DFT results

PtIr4Al5 (P4/m) by PBEsol → E_form -0.90 eV/atom
Ta4Ag (I4/m) by r²SCAN → E_form 0.21 eV/atom
NbZrGe2O8 (P-42m) by r²SCAN → E_form -2.37 eV/atom
CdIn2SiO6 (R3), R3 order with 62% unlike pairs by r²SCAN → E_form -1.96 eV/atom